DFT results

Crystal; Space group; System; Method; Remark; Result
Si–C bond cleavage by aqueous F⁻ in the low-k organosilicate cluster model Si(OH)3-CH3; -; 3 additional explicit water molecules, 1 M etchant, associative mechanism; ωB97M-V/SMD//B3LYP-D4; this method missed its lab check; "gas-phase electronic contribution to the activation free energy at 25 °C 24.8 kJ mol⁻¹; continuum solvation contribution to ΔG‡ at 25 °C 74.8 kJ mol⁻¹; ΔZPE‡ at 25 °C 1.4 kJ mol⁻¹; thermal enthalpy contribution to the Gibbs free energy of activation at 25 °C -3.6 kJ mol⁻¹; entropic component of the activation free energy (−TΔS, 25 °C) 60.8 kJ mol⁻¹"
Si; -; (V_Si + S_Si) complex, charge -1, spin 1/2, about Cs symmetry, nucleus: Si with 4 Si at 2.36 to 2.37 Å, 4.06 Å from the atom with the most spin, mean of 2 alike; PBEsol on HSE06 geometries; "not a gapped ground state in this method; sensitive to the k-mesh; rough, as it's sensitive to the k-mesh; the isotropic part lacks core polarization"; "isotropic part of the ²⁹Si hyperfine tensor -10.2 MHz; anisotropic ²⁹Si hyperfine constant b (A∥ = a + 2b) -1.05 MHz"
a-Al2O3 (7.2 OH/nm²); -; "MoO2Cl2 adsorbed on a full inhibitor layer of bis(dimethylamino)dimethylsilane (bound by SiMe2(NMe2)2 + H* → SiC4H12N* + C2H7N; 1.8 per nm²), less one molecule per cell,, supercell area 1.11 nm², p_gas = 10 Pa"; transition-state theory on ωB97M-V//r²SCAN+rVV10; "not checked against measurements; one patch of a glass that a learned potential made; the slab has a lower form; with estimated vibrations"; base-10 logarithm of the equilibrium fractional coverage of the intact adsorbate at 400 °C, without reactions -3.3
formation of Hhfac* and NH2* from hfac* and NH3* on Ru(0001); -; Hhfac: hexafluoroacetylacetone (enol), hfac: hexafluoroacetylacetonate; harmonic transition-state theory on rev-vdW-DF2; "this method missed its lab check on barriers; a lower minimum lies just before the saddle"; "log10 of the site-normalized forward rate constant in s⁻¹ at unit coverages, 200 °C 3.5; log10 of the site-normalized forward rate constant in s⁻¹ at unit coverages, 300 °C 5.0; log10 of the site-normalized forward rate constant in s⁻¹ at unit coverages, 400 °C 6.0"
non-crystalline In–Ga–Zn oxide with [In]:[Ga]:[Zn] = 1:1:4; -; "O atom (neighbours Zn at 1.84 Å (which has 3 O), Zn at 1.94 Å (4 O), Zn at 1.95 Å (4 O); 2.95 Å from the defect) at an O vacancy (charge +1; the missing O was bonded to 1 Ga and 3 Zn; nearest metals Ga at 1.7 Å, Zn at 1.7 Å, Zn at 2.2 Å, Zn at 2.6 Å and Zn at 2.9 Å)"; HSE06 on r²SCAN geometries; "not checked against measurements; a learned potential made the glass; this form is never the stable one in HSE06"; "contact hyperfine parameter for O-17 -18.6 MHz; ¹⁷O hyperfine principal value (smallest in magnitude) -5.6 MHz; principal ¹⁷O HFCC (middle in magnitude) -5.9 MHz; principal ¹⁷O HFCC (largest in magnitude) -44.2 MHz"
the aqueous cleavage of the Si-H bond of Si(GeH3)2F-H (a cluster model of SiGe) by F⁻; -; 3 further explicit waters, etchant at 1 mol/L, associative path; B3LYP-D4/C-PCM; this method missed its lab check; ΔG at 25 °C from the lower to the upper of the two points defining the ωB97M-V barrier 107.1 kJ mol⁻¹
the gas-phase dissociative ionization e⁻ + InCl2Br → InCl2⁺ + Br + 2 e⁻; -; -; r²SCAN-D4//ωB97X-D3(BJ); not checked against measurements; thermochemical threshold at 0 K 11.38 eV
gaseous SnMe3(dmae); -; name: (2-dimethylaminoethoxo)trimethyltin; ωB97M-V//ωB97X-D3(BJ); -; cation energy change on optimisation from the neutral molecule's geometry -1.19 eV
surface reaction OC(O)CFO_ads → OC(O)CO_ads + F_ads on single-crystal Cu(111); -; -; RPBE//rev-vdW-DF2; -; activation energy from the adsorbed reactant 1.55 eV
gaseous AlH2Me; -; name: dihydrido(methyl)aluminium; B2GP-PLYP-D3(BJ)//ωB97X-D3(BJ); -; "ionisation energy (vertical) 10.51 eV; adiabatic ionization energy 9.48 eV"
In-Ga-O in the amorphous phase (In:Ga at. ratio 1:2); -; "Ga atom (neighbours O at 1.84, 1.85 and 1.87 Å; H at 1.56 Å; nearest metal Ga at 2.96 Å; 1.56 Å from the defect) at an O vacancy holding two H (charge 0; as two H on metals; the missing O was bonded to 4 Ga; nearest metals Ga at 1.6 Å, Ga at 2.1 Å, Ga at 2.3 Å, Ga at 2.3 Å and Ga at 3.2 Å)"; r2SCAN meta-GGA; "such values missed their lab check; a learned potential made the glass"; "⁷¹Ga quadrupolar coupling constant C_Q -16.3 MHz; electric field gradient asymmetry parameter 0.44"
gaseous SiF3; -; name: silicon trifluoride; PBE0-D3(BJ)//ωB97X-D3(BJ); not checked against measurements; "ionisation energy (vertical) 10.78 eV; vertical electron affinity EA_v 1.55 eV; anion vertical detachment energy 3.07 eV"
gas-phase reaction MoO2HCl⁻ → MoO2Cl + H⁻; -; -; ωB97M-V//ωB97X-D3(BJ); not checked against measurements; ΔE of dissociation at 0 K 4.75 eV
ferroelectric orthorhombic HfO2; -; H_i center, charge 0, spin 1/2, about C1 symmetry, nucleus: Hf with 7 O at 2.04 to 2.32 Å and 1 H at 2.30 Å, 2.3 Å from the atom with the most spin; r²SCAN on HSE06 geometries; "this charge is never the stable one; the electron may be partly the host's own"; site spin magnetisation (Voronoi-cell integration) 0.077 electrons
La,Ta-codoped polar orthorhombic ZrO2 (Pca2₁) with 6.25% La and 6.25% Ta on the cation sites; -; (001) film, 0% epitaxial strain, one Zr28La2Ta2O64 SQS supercell; r²SCAN+rVV10; -; "mass per unit volume 6.347 g/cm3; effective IR-active phonon frequency 289 cm-1"
hydrolysis of the B–F bond in [BF3–F]⁻ by H2O in aqueous solution; -; direct reaction in pure water with 3 more waters included explicitly, no intermediate adduct; ωB97M-V/C-PCM//B3LYP-D4; this method missed its lab check; "ΔGRC relative to isolated reactants (T = 25 °C) 22.5 kJ mol⁻¹; transition-state free energy relative to infinitely separated reactants at 25 °C (B–O bond forms as B–F bond breaks) 145.9 kJ mol⁻¹; Gibbs free energy of the product complex relative to the separated reactants at 25 °C 41.0 kJ mol⁻¹"
non-crystalline In–Ga–Zn oxide with [In]:[Ga]:[Zn] = 1:2:1; -; "Ga atom (bonded to 5 O; 3.51 Å from the defect) at an O vacancy holding one H (charge +1; as H on metal; the missing O was bonded to 1 In and 2 Ga; nearest metals Ga at 1.8 Å, In at 1.9 Å, Ga at 2.2 Å, Ga at 3.6 Å and Ga at 3.7 Å)"; r2SCAN meta-GGA; "such values missed their lab check; a learned potential made the glass; includes a lasting rearrangement of the glass"; "⁷¹Ga quadrupolar coupling constant C_Q -29.2 MHz; electric field gradient asymmetry parameter 0.41"
pair of bare W(110) and, as its reference, amorphous SiO2 with 4.1 OH/nm²; -; "initial uptake of HfCl4 after the inhibitor 3-hexyne (100 Pa; a layer with a one-molecule gap in each cell wherever it stays), under 10 Pa of precursor"; transition-state theory on r²SCAN+rVV10 (no better than guessing on published processes); "this method missed its lab check on sticking probabilities; first steps on ideal surfaces, not a film's selectivity; one patch of a glass that a learned potential made; the slab has a lower form; this approach missed its lab check on selectivity; uptake on W(110) is rough"; "log10 of the uptake rate ratio of W(110) to SiO2 at 150 °C -0.3; log10 of the uptake rate ratio of W(110) to SiO2 at 250 °C -0.9; log10 of the uptake rate ratio of W(110) to SiO2 at 350 °C -1.8"
magnesium-doped InP (F-43m) with a dopant concentration of 6.1×10²⁰ atoms/cm³ (3.12% of the indium replaced); -; non-SOC calculation, ordered array of charge-neutral dopants, undoped r2SCAN+rVV10 cell parameters; HSE06 on r²SCAN geometries; this method missed its lab check; "increase in the optical gap ΔEg,opt 0.363 eV; m*h,opt 0.507 m_e; bare plasma energy 1.29 eV"
H2SO4-mediated Si–N bond cleavage in the Si(NHSiH3)3-NH2 cluster model of SiN_x in water; -; associative reaction path, 1 M etchant as a preformed complex, 3 added explicit waters; B3LYP-D4/C-PCM; "this method missed its lab check; ωB97M-V's Si-N barriers are far below those from measured etch rates"; ΔG at 25 °C from the lower to the upper of the two points defining the ωB97M-V barrier 36.7 kJ mol⁻¹
gaseous Y(EtCp)3⁻; -; doublet, anion of: tris(ethylcyclopentadienyl)yttrium; ωB97X-D3(BJ); more diffuse functions might bind the anion more; "minimum center–ligand bond length r(Y–C) 2.684 Å; maximum Y–C distance (central atom to ligand) 2.710 Å; EtCp-Y-EtCp angle 120 degrees"
methylated amorphous SiO2 (a model of SiOCH), with 2.8 Si-CH3 and 1.4 OH per nm²; -; "reaction O-H* + Ru(tmm)(CO)3 → O-Ru(CO)3(tmm·H)* (Ru(tmm)(CO)3 = tricarbonyl(trimethylenemethane)ruthenium) at a full inhibitor layer of acetic acid (bound by AcOH + OH* → C2H3O2* + H2O; 0.7 per nm²), 1.45 nm² cell, gas at 10 Pa"; transition-state theory on r²SCAN+rVV10; "not checked against measurements; one patch of a glass that a learned potential made; the product can fall back, so it assumes a further step that takes 1 s; the slab may have a lower form; with estimated vibrations"; "log₁₀ of the net reaction rate per surface site (s⁻¹) at 150 °C, side reactions ignored -28.0; log₁₀ of the net reaction rate per surface site (s⁻¹) at 250 °C, side reactions ignored -25.3; log₁₀ of the net reaction rate per surface site (s⁻¹) at 350 °C, side reactions ignored -23.5"
atomic Co adsorbed on Co/Si-terminated CoSi(100) precovered with 13.7 Si per nm²; -; 1.17 nm² surface supercell; r²SCAN+rVV10//rev-vdW-DF2; "the same calculation in rev-vdW-DF2 missed its lab check on clean surfaces; the energy of spin polarization is rev-vdW-DF2's; the slab's lower magnetic state isn't used"; weakening of adsorption relative to the clean surface (positive if weaker) -1.63 eV
bare NiAl(110) surface; -; F atom (bonded to Al of the surface) of reacted SF4 (split into S (on Al and Ni), 2 × F (on Al and Ni) and 2 × F (on Al)), surface coverage 1.08 nm⁻²; PBEsol ΔSCF on r²SCAN+rVV10 geometries; "not checked against measurements; other products may be lower"; shift in fluorine 1s binding energy, referred to the vacuum level by adding the adsorbate-free surface's work function, from the average for nonequivalent S-bonded F atoms in SF4 vapor -4.94 eV
gaseous Hf(vinyl)(OMe)3; -; name: trimethoxo(vinyl)hafnium; ωB97X-D3(BJ); -; zero-point energy 4.515 eV
cubic TiN; Fm-3m, #225; substrate-free layer, 1.48 nm thick, parallel to the (100) plane, 7-layer slab; r2SCAN meta-GGA; -; density of states at the Fermi level 0.432 states/(eV atom)
Ir(111) with a quarter monolayer of O adsorbed at fcc hollows in a (2×2) pattern; -; reacted EtCOOH (split into C3H5O (on Ir and O) and OH (on Ir)), surface coverage 0.98 nm⁻²; r²SCAN on r²SCAN+rVV10 geometries; other products may be lower; adsorbate-modified work function 5.06 eV
In-Ga-O in the amorphous phase (In:Ga at. ratio 1:5); -; In atom (bonded to 6 O at 2.04 to 2.32 Å), pristine, quenched model 2; r2SCAN meta-GGA; "such values missed their lab check, which had only other elements; a learned potential made the glass"; "¹¹⁵In quadrupole coupling C_Q (eQV_zz/h) 201 MHz; electric field gradient asymmetry parameter 0.23"
clean (110) surface of molybdenum; -; inhibitor layer of imidazole (bound by imidazole → C3H3N2* + ½ H2), grafting density 0.7 molecules/nm², 1.54 nm² simulation cell; r²SCAN+rVV10; -; work function Φ 3.94 eV
wurtzite AlN with Ca on 4.17% of the cation sites and Sn on 4.17% of the cation sites; -; stress-free, one quasi-random Al44Ca2Sn2N48 cell; DFT (PBEsol); -; "clamped static relative permittivity perpendicular to the c axis 8.66; clamped static relative permittivity along the c axis 10.40"
gas-phase dissociative electron attachment e⁻ + P(OMe)3 → P(OMe)2⁻ + OCH3; -; -; ωB97M-V//ωB97X-D3(BJ); not checked against measurements; thermochemical threshold at 0 K 3.36 eV
barium-doped HfO2 in the polar Pca2_1 phase, Ba on 3.12% of cation sites with compensating V_O on 1.56% of O sites; -; (001) film biaxially strained by -1%, one Hf31BaO63 SQS, P reversal in 32 f.u., lowest path found, path unconstrained; r²SCAN+rVV10; -; "transition-state cell volume normalised by the number of cation sites 33.02 Å3; calculated band gap Eg (at the transition state) 4.5 eV"